With HSE06-D3(BJ)//r2SCAN+rVV10, we obtain for the reaction [C6H4N3]* + MoO2Cl2 → Cl* + [C6H4N3]MoO2Cl at a full inhibitor layer of benzotriazole (bound by benzotriazole + OH* → C6H4N3* + H2O; 2.1 per nm²), less one molecule per cell, on OH-terminated amorphous SiO2 (4.1 OH nm⁻²) (1.45 nm² of surface per supercell) (remark: not checked against measurements; one patch of a glass that a learned potential made; the reference layer relaxed to a lower form; the separated products may be too high; the slab has a lower form) an E(separated products) − E(separated reactants) of 0.83 eV.
With HSE06 on r2SCAN+rVV10 geometries, we obtain for layered hexagonal (held flat) GaN with In on 16.7% of the cation sites (stress-free, one quasi-random Ga40In8N48 cell) (remark: this method missed its lab check) a calculated electronic band gap (counting any defect levels) of 2.29 eV.
Calculations on a substrate-free alpha-Al2O3 film (R-3c corundum) with (0001) orientation and 4 layers of cations (clean slab, indexed to a 4.8 × 4.8 × 13.0 Å bulk cell) with one-shot HSE06 on r2SCAN+rVV10 orbitals and geometries (remark: not checked against measurements; the k-mesh can miss a band edge) yield a depth of the bulk conduction band minimum below the mean vacuum level of the two faces of -0.68 eV.
Calculations on an O atom (bonded to 1 In and 3 Zn; 3.15 Å from the defect) at an O vacancy holding one H (charge -1; as H on metal; the missing O was bonded to 4 Zn; nearest metals Zn at 1.8 Å, Zn at 1.9 Å, Zn at 2.4 Å, Zn at 2.6 Å and Zn at 3.2 Å) in a-InZnO (In:Zn = 1:5) with r²SCAN (remark: such values missed their lab check; a learned potential made the glass; it may ionize in a larger cell; metals trap two of the electrons, and in HSE06 such forms are almost never as stable as charge +1) yield a ¹⁷O quadrupolar coupling constant C_Q of -2.17 MHz and an electric field gradient asymmetry parameter of 0.46.
With ωB97M-V/SMD//B3LYP-D4, we obtain for the intermediate in the aqueous cleavage of the Si-Si bond of SiH(SiH3)2-SiH3 (a cluster model of silicon) by HF with H3O⁺ (3 further explicit waters, etchant at 1 mol/L, its parts already together, associative path; at this point: adduct) a Wiberg bond order between the central Si and the leaving Si of 0.75, an IAO partial charge of the central Si of 0.45 e, a leaving-silicon IAO charge of 0.15 e and a Si-F WBO (newly formed bond) of 0.34.
With r2SCAN on r2SCAN+rVV10 geometries, we obtain for one CO2 molecule in Si27C18O45H54 model of porous organosilicate glass (SiCOH) with two methyls for every three silicon atoms (at the migration bottleneck of one glass model, centred 2.64 Å from the nearest atom before gas insertion, tightest contact 2.75 Å from guest C to host H) (remark: not checked against measurements; the glass is a bond-switching model; one of the path's saddles is unconfirmed, so the barrier may be too low; a lower path may be missing) a permeation activation energy EP (maximum along the most favorable pathway through the glass, measured from the free gas) of -0.04 eV and a migration barrier from the lowest-energy site to the highest saddle point on the most favorable path through the glass of 0.13 eV.
With RPBE, we obtain for the Al-terminated θ-CuAl2(110) / Si-terminated fluorite CoSi2(111) junction (stack given from the bottom upwards, 4:7 matched surface cells, coherency strain up to 1.8%, azimuthal misorientation 9° between successive crystals' close-packed rows) (remark: the same calculation in r2SCAN missed its lab check; an idealized interface; a lower structure may exist) a work of adhesion (W_adh) between the lower CuAl2 slab and the upper CoSi2 slab of 1.50 J m-2.
With harmonic transition-state theory on RPBE//rev-vdW-DF2, we obtain for the reaction HMe-amd* → Me-amd* + H* on Al/Ni-terminated NiAl(110) (HMe-amd: N,N'-dimethylacetamidine, Me-amd: N,N'-dimethylacetamidinate) a log10 of the site-normalized backward rate constant in s⁻¹ at unit coverages, 300 °C of 3.7 and a reactive sticking coefficient at 300 °C (log10) of -10.1.
Calculations on an In atom (neighbours O at 2.04, 2.10, 2.15, 2.19 and 2.27 Å; nearest metal Ga at 3.21 Å) in amorphous InGaZnO4 (cooled at 270 K/ps) (defect-free, quenched sample 3) with r²SCAN (remark: not checked against measurements; a learned potential made the glass) yield an initial-state In 1s core-level binding energy shift relative to the In average in the defect-free film of 0.49 eV.
With r2SCAN+rVV10//rev-vdW-DF2, we obtain for BH2F* → BH2* + F* on Mo(111) (remark: the same calculation in rev-vdW-DF2 missed its lab check) an activation barrier relative to the adsorbed reactant of 0.10 eV and a transition-state energy relative to the gas-phase reactant of -2.15 eV.
Calculations on a full inhibitor layer of methanesulfonic acid (bound by MeSO3H → CH3SO3* + ½ H2) on clean Ru(0001) (A = 1.57 nm², θ = 5.7 molecules nm⁻²) with r2SCAN+rVV10 (remark: this method missed its lab check on layers' densities and losses) yield a mean reaction energy, ΔE_rxn, per molecule of -2.10 eV and a re-adsorption reaction energy of the least strongly bound molecule of -1.25 eV.
Calculations on Pt on Si's site in β-Si3N4 (P63/m) (charge +1, spin 1/2, about Cs symmetry, nucleus: N with 3 Si at 1.71 to 1.73 Å, 4.39 Å from the atom with the most spin) with HSE06 yield an a_iso(¹⁴N) of 4.28 MHz, a ¹⁴N dipolar HFCC A_dip (A∥ = A_iso + 2A_dip) of 1.52 MHz, a ¹⁴N NQCC of -2.07 MHz, an asymmetry parameter η of 0.21, an atomic spin population (Voronoi partitioning) of 0.027 electrons and a s contribution to the site's PAW-sphere spin magnetisation of 0.002 electrons.
With rev-vdW-DF2, we obtain for Ti(HBr)(NH)Br3* on N/Ti-terminated TiN(100) a closest Ti(ads)–N(surf) contact of 2.00 Å, a minimum Ti(ads)-Ti(surf) bond distance of 2.84 Å, a closest Br(ads)–Ti(surf) contact of 2.65 Å, a closest N(ads)–Ti(surf) contact of 1.99 Å, a d_max(Ti-Br) within the adsorbate of 3.02 Å and a d_Br–H of the adsorbed species of 1.44 Å.
Calculations on the gas-phase DEA pathway of SiF3(NCO) with SiF3⁻ as the ionic fragment and NCO as the neutral fragment with PBE0-D3(BJ)//ωB97X-D3(BJ) (remark: not checked against measurements) yield a reaction threshold energy from thermochemistry at 0 K of 3.07 eV.
Calculations on tricarbonyl(trimethylenemethane)ruthenium adsorbed on a full inhibitor layer of pyridine (bound by pyridine → C5H4N* + ½ H2; 4.7 per nm²), less one molecule per cell, on clean W(110) (1.48 nm² of surface per supercell) with r2SCAN+rVV10 yield a d_min(O_molecule–H_inhibitor) of 2.60 Å, a vertical position of the precursor's Ru atom relative to the topmost non-hydrogen atom of the unperturbed layer, positive above of 2.3 Å and a q_Bader of the adsorbed molecule of -0.04 e.
Calculations on a Zn atom (bonded to 5 O at 1.94 to 2.29 Å) in amorphous In-Ga-Zn oxide (In:Ga:Zn = 3:1:2) (defect-free, quenched sample 2) with HSE06 on r2SCAN geometries (remark: such values missed their lab check; a learned potential made the glass) yield a C_Q(⁶⁷Zn) of 26.6 MHz.
With r2SCAN+rVV10, we obtain for one Ar atom in amorphous ZrO2 (at one cell's bottleneck, centred 2.23 Å from the nearest atom of the undisturbed glass, closest contact Ar to O 2.59 Å) (remark: not checked against measurements; a learned potential made the glass; bonds of the glass change; what the saddle joins is unconfirmed; the barrier is only a lower bound for its path) a permeation activation energy EP (maximum along the most favorable pathway through the glass, measured from the free gas) of 5.18 eV, a migration barrier from the lowest-energy site to the highest saddle point on the most favorable path through the glass of 4.02 eV and a ZPE-corrected minus uncorrected permeation barrier of 0.03 eV.
Calculations on a Cl atom (bonded to In) of intact adsorbed InCl3 on adsorbate-free Si(100) with buckled Si-Si dimers in a p(2×2) arrangement (0.85 nm⁻² coverage) with r2SCAN ΔSCF on r2SCAN+rVV10 geometries (remark: not checked against measurements; partly dissociated, with a bond stretched by over 18%; at best metastable, as a reacted form is lower; a charge-transfer final state, so the main line may lie higher) yield a Cl 2p3/2 binding energy shift relative to Cl bonded to In in gas-phase InCl3 of -3.03 eV and an electronic relaxation part of the chlorine 2p3/2 XPS shift, referenced to Cl attached to In in InCl3 vapour of -1.88 eV.
Calculations on an O atom (bonded to 3 Al at 1.71 to 1.87 Å; 2.9 Å from the defect's centre; 5.1 Å into the amorphous Al2O3 from the interface at the Ga face (0001) of Al0.25Ga0.75N) at an O vacancy (charge +2; 4.8 Å into the amorphous Al2O3 from the interface at the Ga face (0001) of Al0.25Ga0.75N) in a stack of (0001) Al0.25Ga0.75N capped with Al2O3 with r2SCAN ΔSCF on HSE06 geometries (remark: atoms' shifts narrowly missed their lab check; one small model of the interface; the glass has partly ordered; includes a wider rearrangement of the stack) yield a defect-induced shift in the O 1s binding energy of the same atom of 1.45 eV.
With transition-state theory on r2SCAN+rVV10 (no better than guessing on published processes), we obtain for the initial uptake of tetrakis(dimethylamido)hafnium after the inhibitor bis(dimethylamino)dimethylsilane (100 Pa; a full layer wherever it stays) on TiN(111) having a complete layer of O at the next N positions with H on one O in three, as against amorphous HfO2 with 6.7 OH/nm² (p_precursor = 10 Pa) (remark: this method missed its lab check on sticking probabilities; first steps on ideal surfaces, not a film's selectivity; one patch of a glass that a learned potential made; the limits are for a further step that takes 1 s or no time; this approach missed its lab check on selectivity; uptake on HfO2 is rough; uptake on oxidised TiN is rough) a lower-bound estimate of the decadic logarithm of the uptake-rate ratio of oxidised TiN to HfO2 at 150 °C of 10.1, a lower-bound estimate of the decadic logarithm of the uptake-rate ratio of oxidised TiN to HfO2 at 250 °C of 10.3, a lower-bound estimate of the decadic logarithm of the uptake-rate ratio of oxidised TiN to HfO2 at 350 °C of 10.5, an upper end of the estimated range of log10 of the oxidized TiN to HfO2 uptake rate ratio at 150 °C of 15.3, an upper end of the estimated range of log10 of the oxidized TiN to HfO2 uptake rate ratio at 250 °C of 14.6 and an upper end of the estimated range of log10 of the oxidized TiN to HfO2 uptake rate ratio at 350 °C of 14.1.
With PBEsol, we obtain for a substitutional Se dopant (SeC) in carbon (C) (No. 227) (charge state +2) (remark: from a small supercell, whose images affect the defect strongly) a Se self-force constant (same in all directions) of 50.7 eV/Å².
With r2SCAN on r2SCAN+rVV10 geometries, we obtain for the adsorbed product of the step O-H* + Hf(NMe2)4 → O-Hf(NMe2)3* + HNMe2 on OH-covered 4H-SiC (0001) face (one OH per topmost silicon atom) (1.02 nm⁻² coverage) (remark: an idealized termination; the product may have lower forms) a vacuum-level shift upon adsorption (vs. the adsorbate-free surface) of -0.22 eV.
Calculations on Cu substituting for In (CuIn) in bixbyite diindium trioxide (No. 206) (at the In site with 6 O neighbors (average distance 2.18 Å), spin moment 3 μB in the +1 charge state and 2 μB in the 0 charge state) with DD-r2SCAN + one-dimensional multiphonon theory with HSE06 coupling (remark: the spin is unsure; the host also self-traps holes; from an extrapolated curve; such values missed their lab check badly, and real capture can be far faster) yield a σp (direct multiphonon, 300 K, q = 0) of 4.4e-15 cm².
Calculations on an intermediate of the gas-phase oxygen transfer CoCp(CO) + N2O → CoOCp(CO) + N2 (triplet state, old and new bonds both present) with PBE0-D3(BJ)//ωB97X-D3(BJ) (remark: not checked against measurements) yield an enthalpy at 298 K with respect to the infinitely separated reactants of 54.6 kJ/mol.
With ωB97M-V//ωB97X-D3(BJ), we obtain for gaseous PCl(NHtBu) (name: (tert-butylamido)chlorophosphorus) (remark: not checked against measurements) an adiabatic ionization potential of 6.48 eV.
Calculations on Mo at the Σ11 (113)[1-10] symmetric tilt grain boundary in fcc Cu (one solute atom per 0.85 nm²) with RPBE (remark: only its sign in r2SCAN was checked against measurements) yield a free-surface minus interface segregation energy per solute atom (Rice-Wang, negative = embrittling), with the most stable site on either fracture surface of -0.08 eV.
With scalar-relativistic r2SCAN, we obtain for an isolated system of one neutral cadmium atom and one neutral xenon atom (most stable electronic state found) a highest occupied orbital eigenvalue εH at 0.35 Å of -6.03 eV, a highest occupied orbital eigenvalue εH at 0.4 Å of -5.88 eV, a highest occupied orbital eigenvalue εH at 0.45 Å of -4.98 eV, a highest occupied orbital eigenvalue εH at 0.5 Å of -4.69 eV, a highest occupied orbital eigenvalue εH at 0.6 Å of -3.75 eV and a highest occupied orbital eigenvalue εH at 0.7 Å of -3.67 eV.
With HSE06 on r2SCAN+rVV10 geometries, we obtain for wurtzite GaN with 16.7% Sc on the cation sublattice (film orientation (0001), 0% biaxial strain, Ga40Sc8N48 simulation cell, one quasi-random structure) (remark: this method missed its lab check) a calculated electronic band gap (counting any defect levels) of 3.56 eV.
With PBEsol on r2SCAN geometries, we obtain for an extra Sn atom in amorphous TaN (relaxed from the largest voids, mean over sites) (remark: the same calculation in r2SCAN missed its lab check; a learned potential made the glass; the glass settled further at some sites; single hops understate the barrier to diffusion) a lowest single-hop migration barrier of 2.51 eV and a saddle-point solution energy of the lowest-barrier hop vs. bulk Sn of 4.18 eV.
Calculations on an isolated pair of neutral Kr and Rh atoms (lowest electronic state found, head-on collision, by centre-of-mass energy) with scalar-relativistic LDA (remark: not checked against measurements) yield a distance of closest approach at 1000 eV of 0.651 Å and a distance of closest approach at 3000 eV of 0.4653 Å.
With ωB97M-V//ωB97X-D3(BJ), we obtain for gaseous MoOCl2⁻ (doublet, anion of: dichlorooxomolybdenum) a ΔEel(doublet → quartet) of 0.30 eV.
With r²SCAN, we obtain for substitutional Cu on the Al site at the Σ3 (111)[1-10] symmetric tilt grain boundary of CsCl-type RhAl (Γ = 1/0.61 atoms/nm²) (remark: not checked against measurements; the fracture surfaces are metastable) a free-surface minus interface segregation energy per solute atom (Rice-Wang, negative = embrittling), with the most stable site on either fracture surface of 0.61 eV, a solute-induced change in work of separation, with the solute at its most stable site on either fracture surface of 0.16 J m-2 and a surface segregation energy from a substitutional site in bulk RhAl, solute at its most stable site on either fracture surface (negative if bound) of 0.37 eV.